Simulation summary

rev-vdW-DF2 predicts that interstitial fluorine just below the aluminum-terminated (100) surface of NiAl (7 F adatoms per cell (10.6 nm⁻²), the most weakly bound one moved to its preferred subsurface site no deeper than 2.15 Å while the rest remain adsorbed) has a F local vibrational mode (LVM) frequency, lowest of three, host frozen of 172 cm^-1, an intermediate frequency among the three frozen-host vibrational modes of the fluorine atom of 183 cm^-1 and a wavenumber ν̃ of the highest of three localised fluorine vibrations in a static lattice of 577 cm^-1.
DFT-r2SCAN gives a single F atom inserted into amorphous Ta50Si20N30 (single supercell, lowest-energy position, d(Ta) = 2.14, 2.17, 2.20 Å) (remark: a most stable site has a host atom moved to another place, and a lower one may have been missed; a learned potential made the glass) a ν_min of the three F modes (host fixed) of 178 cm^-1, a partial-Hessian vibrational frequency (only the F atom displaced, middle of three modes) of 353 cm^-1 and a wavenumber of the highest of three localised fluorine modes in a rigid host of 485 cm^-1.
rev-vdW-DF2 gives an adsorbed F atom on the Mo(111) surface (F at its most stable site, 1.9 atoms/nm²) a F local vibrational mode (LVM) frequency, lowest of three, host frozen of 112 cm^-1, an intermediate frequency among the three frozen-host vibrational modes of the fluorine atom of 198 cm^-1 and a wavenumber ν̃ of the highest of three localised fluorine vibrations in a static lattice of 388 cm^-1.
DFT-r2SCAN predicts that a single F atom inserted into amorphous TaC (in one cell, at the highest saddle of the easiest endless path, with nearby atoms Ta 2.13, Ta 2.16, C 2.27, Ta 2.27, C 2.32, Ta 2.34, Ta 2.67 Å away) (remark: a learned potential made the glass; no mode is imaginary here, as the unstable one also moves the host) has a ν_min of the three F modes (host fixed) of 131 cm^-1, a partial-Hessian vibrational frequency (only the F atom displaced, middle of three modes) of 383 cm^-1 and a wavenumber of the highest of three localised fluorine modes in a rigid host of 518 cm^-1.
rev-vdW-DF2 gives an interstitial F atom just below the stepped (211) surface of iridium (7 F adatoms per cell (9.6 nm⁻²), the most weakly bound one moved to its preferred subsurface site no deeper than 2.15 Å while the rest remain adsorbed) (remark: metastable, as a structure with a displaced host atom lies over 1 eV lower) a F local vibrational mode (LVM) frequency, lowest of three, host frozen of 343 cm^-1, an intermediate frequency among the three frozen-host vibrational modes of the fluorine atom of 418 cm^-1 and a wavenumber ν̃ of the highest of three localised fluorine vibrations in a static lattice of 447 cm^-1.
DFT-r2SCAN predicts that an extra F atom in amorphous Ti42C17N41 (in one cell, at the highest saddle of the easiest endless path, with nearby atoms Ti 1.99, Ti 2.03, Ti 2.50 Å away) (remark: a learned potential made the glass; no mode is imaginary here, as the unstable one also moves the host) has a ν_min of the three F modes (host fixed) of 279 cm^-1, a partial-Hessian vibrational frequency (only the F atom displaced, middle of three modes) of 371 cm^-1 and a wavenumber of the highest of three localised fluorine modes in a rigid host of 409 cm^-1.